Computed values

GaAl6P7 [I-4m2]
functional: GGA-PBEsol
atomic volume: 20 Å³ per atom

Co2IrSi3 [P4/mmm]
functional: BLYP
density of states within about 0.2 eV of the Fermi energy: 0.672 states/eV per atom

Heusler NbRu2Ga [Fm-3m]
functional: SevenNet-l3i5 (machine-learned potential)
remark: without LO-TO splitting
highest Γ-point phonon frequency: 207 1/cm

AlB2N3 [Cm], at 16 GPa
functional: r²SCAN+rVV10
theoretical band-gap energy: 3.2 eV

Pd5ZnAs [P4/mmm]
functional: GGA-PBEsol
remark: without LO-TO splitting
highest Γ-point phonon frequency: 249 1/cm

Rb2SeSO5 [P1]
functional: GGA-PBEsol
remark: doubtful: two programs disagree under PBEsol
effective mass of electrons: 4.73 m0

Sc3GaN4 [I4/mmm]
functional: rSCAN
theoretical band-gap energy: 1.0 eV

FrOsF6 [R-3m], -2% biaxial strain in the (10-10) plane
functional: r²SCAN
minimum optical phonon frequency ω_min at the Γ point (imaginary modes negative): -39.92 1/cm